DFT results

Ir2TlPb2 (P-3m1)
functional: PBEsol
a-axis length: 4.701 Å
lattice parameter c: 5.585 Å
mass density: 15.59 g/cm^3
mean distance to the closest neighbouring atom: 2.803 Å
shortest Pb–neighbor distance in the first coordination shell: 2.790 Å
longest center-to-vertex distance in the Pb coordination polyhedron: 3.321 Å

ordered Cd0.5Hg0.5BrI (P-4m2), +0.5% [110] uniaxial strain
functional: PBE+D3(BJ)
volume: 37 Å³ per atom

GaB2N2P (Cm)
functional: PW91
remark: doubtful: it includes the strain energy of another functional's geometry
ΔE_f: -0.5 eV/atom

MnBa2SO6 (Fm-3m)
functional: PBE+U
total magnetic moment per atom: 0.0 μ_B/atom

ordered PbZr0.5Ti0.5O3 (P4/mmm)
functional: PBEsol
a-axis length: 4.048 Å
lattice parameter c: 8.020 Å
mass density: 8.205 g/cm^3
mean distance to the closest neighbouring atom: 2.140 Å

OsHfSi (P-62m)
functional: r2SCAN
ΔE_f: -0.9 eV/atom

In2GaPAs2 (Imm2)
functional: PBEsol
a-axis length: 4.132 Å
cell parameter along the b axis: 12.48 Å
lattice parameter c: 5.887 Å
mass density: 5.254 g/cm^3
mean distance to the closest neighbouring atom: 2.474 Å

PbGe2C (P-6m2)
functional: PW91
remark: doubtful: differences from other cells or methods may come from unequal k-meshes, smearings or other settings
min. optical phonon freq. at Γ (imag. as negative): 35.16 cm^-1

ordered Zn0.5Hg0.5S0.5Te0.5 (R3m)
functional: PBE
remark: without LO-TO splitting
highest Γ-point phonon frequency: 285 cm^-1

ordered SrHf0.5Ti0.5O3 (Pmm2), (001) biaxial strain, ε = -1.5%
functional: MACE-MPA-0 (machine-learned potential)
elastic strain energy: 6.096 meV/atom
mean in-plane stress (negative in compression): -4.786 GPa

ordered SnS0.75SeTe0.25 (P3m1)
functional: rev-vdW-DF2
density of electronic states g(E) within roughly 0.4 eV on either side of the Fermi level: 0.189 states/eV per atom

Nb4CAs3 (P3m1)
functional: MS2
density of electronic states g(E) within roughly 0.4 eV on either side of the Fermi level: 0.499 states/eV per atom